HfO2 (space group Pca21, no. 29), carbon–carbon complex (C_O–C_O), charge -1, spin 1/2, on the O site with 4 Hf at a mean 2.18 Å and the O site with 4 Hf at a mean 2.18 Å, about C1 symmetry, nucleus: Hf with 6 O at 2.04 to 2.26 Å and 1 C at 2.45 Å, 3.55 Å from the atom with the most spin, mean of 2 alike / DD-PBE0 on HSE06 geometries (remark: hardly checked against measurements for such a metal; the electron may be partly the host's own; the orbital term is left out, and may be large; the isotropic part lacks core polarization) / isotropic hyperfine coupling constant of ¹⁷⁷Hf 85.0 MHz / dipolar ¹⁷⁷Hf hyperfine coupling constant T (A∥ = a_iso + 2T) 5.85 MHz